Calculated properties

Formula	Symmetry	System	Functional	Remark	Result
(011)-oriented monoclinic K2AuAsS4 surface	#11	-	r²SCAN+rVV10	-	surface energy σ 0.29 J m-2
Mn2GeO4	Pbam	(111) surface	r²SCAN+U	-	surface energy σ 0.99 J m-2
Ag4Sn3	R-3m	-	GGA-PBEsol	-	K_0 80 GPa
PbMgS2	R-3m	-	r²SCAN	-	E_form -1.11 eV/atom
tetragonal SmNi2B2C	#139	-	anisotropic Eliashberg theory in r²SCAN	-	anisotropic Migdal–Eliashberg critical temperature T_c calculated with r²SCAN 2.0 K
cubic Mg6GeAsN2	#225	-	r²SCAN	-	K_0 91 GPa
monoclinic TlBiNiMnO6	#7	-	r²SCAN+U	-	K_0 177 GPa
Pb3Sb4O9	R3	-	r²SCAN	-	density 5.44 g/cm^3; energy relative to competing phases 111 meV/atom; E_coh per atom 4.01 eV/atom
orthorhombic Re2IrB6	#59	-	HSE	-	calculated VBM–CBM gap 0.00 eV
Li11Ga2Al7	R-3m	-	r²SCAN	-	mean atomic volume 15.6 Å3/atom
KHg	P-1	(10-1) surface	r²SCAN	-	electron work function 1.91 eV
rhombohedral LiAlWSiN4	#160	-	r²SCAN	-	magnetic moment per atom 0.00 Bohr magnetons per atom
orthorhombic Ag2CdGeS4	#31	-	r²SCANh	-	ion-clamped dielectric constant 5.78; lowest zone-center optical phonon frequency 30 1/cm; highest zone-centre vibrational frequency including the LO shift 413 1/cm
Mo2F	P-3m1	(10-12) surface	r²SCAN	perhaps lowered by a distortion	surface energy σ 0.49 J m-2
MgAlNOF6	Ima2	-	r²SCAN+rVV10	-	E_form -2.89 eV/atom
tetragonal YOI	#129	-	r²SCAN+rVV10	-	magnetic moment per atom 0.00 Bohr magnetons per atom
Na2CuAsS4	I-4	-	r²SCAN+rVV10	-	density 3.02 g/cm^3; energy relative to competing phases 38 meV/atom; E_coh per atom 3.41 eV/atom
rock-salt SrTe	-	wavelength: 589	HSE	-	HSE06 refractive index at 589 nm 2.46; Δn at 589 nm (HSE06 bands) 0.000
Ag2Te2O7	Imma	-	HSE	-	calculated minimum vertical gap between the valence and conduction bands 0.70 eV
monoclinic AlSiO2N	#9	-	r²SCAN	-	mean atomic volume 12.6 Å3/atom
monoclinic Rb2HgZn2GeTe6	#15	-	r²SCAN	-	density 5.12 g/cm^3; energy relative to competing phases 10 meV/atom; E_coh per atom 2.48 eV/atom
orthorhombic Sb2TeS2	#62	-	HSE	-	calculated minimum vertical gap between the valence and conduction bands 1.84 eV
hexagonal BeWN2	#186	-	r²SCAN+rVV10	-	magnetic moment per atom 0.00 Bohr magnetons per atom
scheelite-type YVO4	-	-	r²SCAN+rVV10	-	pressure coefficient of the mean refractive index 3.09 10⁻³ per GPa; maximum stress-optic coefficient 2.90 per TPa; largest longitudinal-mode acousto-optic figure of merit 1.14 10⁻¹⁵ s³/kg; max. Brillouin FOM (n⁷p²/ρv) 109 10⁻⁹ m² s/kg
tetragonal AgZnSe2	#115	-	r²SCAN, from the optical spectrum	-	plasma frequency ω_p of the free electrons 2.49 eV
trigonal CdIn3AsSe4	#156	-	r²SCAN+rVV10	-	elastic shear modulus 16 GPa; E 42 GPa
tetragonal Cu2AuVSe4	#111	temperature: 600, bands: hse06, carriers: holes, doping: 19	phonons at Γ and the response to a field (r²SCAN)	-	static dielectric constant used in AMSET 8.7; polar phonon effective energy ħω_eff 17 meV
hexagonal Ni2FeS3	#193	-	r²SCAN	-	elastic shear modulus 45 GPa; E 117 GPa
(001)-oriented tetragonal YCo2B2 surface	#139	no spin	GGA-PBEsol	-	surface energy σ 2.12 J m-2
(100)-oriented tetragonal Sn2GeO6 surface	#136	-	r²SCAN	-	surface energy σ 1.31 J m-2
tetragonal La2Po5O13	#119	-	HSE	-	mean atomic volume 14.6 Å3/atom
tetragonal BaPdC2	#76	-	r²SCAN+rVV10	-	magnetic moment per atom 0.00 Bohr magnetons per atom